DFT results

Calculations on Ga3Al3As3Bi2Sb (0 1 0) [No. 8] (6.4 Å thin film) with LAK yield an ionization potential of 4.92 eV.